Simulation summary

## BaO6Sb2 (space group P-31m, no. 162)
hybrid DFT (HSE06) results
calculated minimum direct energy gap: 4.94 eV

## Ba2O8Si2Ti (space group P4bm, no. 100)
hybrid DFT (HSE06) results
calculated VBM–CBM gap: 5.92 eV

## AlC5Co2Ti5 (space group P4/mmm, no. 123)
DFT (PBEsol) results
ΔHf: -0.75 eV per atom

## BiLa2Pt5 (space group P-3m1, no. 164)
DFT (r2SCAN) results
calculated VBM–CBM gap: 0.00 eV

## RhTaO4 (space group I41md)
DD-r2SCANH with spin-orbit coupling results
calculated VBM–CBM gap: 2.60 eV

## LiIn2Si2N5 (space group P21)
DFT (r2SCAN) results
cell volume per atom: 11.6 Å³/atom

## MgNSc (space group P4_2/mmc, no. 131)
DFT (r2SCAN) results
cell volume per atom: 15.1 Å³/atom

## Ag3KSe2 (space group C2/m, no. 12)
r2SCAN+rVV10 results
shear modulus: 13 GPa
Young's modulus of elasticity: 36 GPa

## Fe2Li2O9Ru2 (space group P-3c1, no. 165)
DFT (r2SCAN) results
incompressibility: 165 GPa

## Cd4ClH8K2MnO16 (space group P-1, no. 2)
DFT (r2SCAN) results
magnetic moment: 0.00 μB/atom

## Zn2MoO5 (space group C2/c)
DFT (r2SCAN) results
ΔHf: -1.87 eV per atom

## S4SiTe (space group C2/m, no. 12)
r2SCAN+rVV10 results
cell volume per atom: 23.9 Å³/atom

## GaNiTe (space group R-3m, no. 166)
r2SCAN+rVV10 results
ΔHf: -0.33 eV per atom

## Hf3P4 (space group P4/nmm, no. 129)
r2SCAN+rVV10 results
cell volume per atom: 17.7 Å³/atom

## Y2MgZrO6 (space group R3)
hybrid DFT (HSE06) results
calculated minimum direct energy gap: 6.28 eV

## CoRu3 (space group P-6m2, no. 187)
DFT (r2SCAN) results
magnetic moment: 0.41 μB/atom

## PtAl4Ge5 (space group Pmma)
DFT (r2SCAN) results
magnetic moment: 0.00 μB/atom

## Ca4Cu3S5 (space group P6_3/mmc, no. 194)
DFT (r2SCAN) results
ΔHf: -1.61 eV per atom

## C3LiN8NaTi3 (space group Cm, no. 8)
DFT (r2SCAN) results
magnetic moment: 0.12 μB/atom

## Al2FeRh (space group I4/mmm, no. 139)
DFT (r2SCAN) results
incompressibility: 170 GPa

## CuFeMnO4 (space group P4_122, no. 91), (112) facet
DFT (r2SCAN) results
valence band maximum below the vacuum level: 5.89 eV

## Br7IrPt (space group C2/c, no. 15)
r2SCAN+rVV10 results
cell volume per atom: 27.2 Å³/atom

## CoF6Hg (space group Fm-3m, no. 225), (111) facet
DFT (r2SCAN) results
surface energy: 0.14 J m-2

## BaGe2 (space group P-3m1, no. 164)
r2SCAN+rVV10 results
density ρ: 5.69 g/cm^3
E_coh: 4.08 eV per atom
total density of states (TDOS) at EF: 0.105 per eV per atom
observed: BaGe2 (orthorhombic BaSi2 type, Pnma): density = 5.14 g/cm³

## Mn7Nb4Zr2 (space group R-3m, no. 166), double counting: fixed, bands: pbesol, kelvin: 600
PBEsol+DMFT at 600 K with a fixed double counting, paramagnetic results
energy gap from paramagnetic DMFT: 0.0 eV
DMFT mass enhancement: 2.82
coefficient of the T-linear electronic heat capacity per formula unit in DMFT: 167.2 mJ/(mol K²)
maximum persistent local magnetic moment along one axis in the paramagnetic state (DMFT): 1.64 Bohr magnetons
largest DMFT instantaneous on-site magnetic moment (z component): 2.63 Bohr magnetons

## B4CeCo (space group P4/mmm, no. 123)
DFT (r2SCAN) results
cell volume per atom: 10.2 Å³/atom

## FeMoO3 (space group R-3)
r2SCAN+U results
maximum on-site magnetic moment: 3.90 Bohr magnetons
Js: 0.00 T
magnetic energy difference ΔE = E_other − EFM (lowest-energy other order): -289 meV per magnetic atom

## MgO4SnZr (space group Pc, no. 7)
r2SCAN+rVV10 results
ΔHf: -2.83 eV per atom

## Ba2Mn2Ni8Be5SiAs4 (space group I4/mmm)
DFT (r2SCAN) results
remark: the magnetic order is undecided
magnetic moment: 0.07 μB/atom

## GeNiTi (space group R3m, no. 160)
DFT (r2SCAN) results
shear modulus: 91 GPa
Young's modulus of elasticity: 229 GPa

## AuMgO3Y (space group Cm, no. 8)
DFT (r2SCAN) results
density ρ: 7.27 g/cm^3
decomposition energy (negative if stable): 124 meV/atom
E_coh: 5.50 eV per atom

## NiSn2Ti5 (space group I4/mcm, no. 140)
DFT (PBEsol) results
density ρ: 6.59 g/cm^3
decomposition energy (negative if stable): 21 meV/atom
total density of states (TDOS) at EF: 1.32 per eV per atom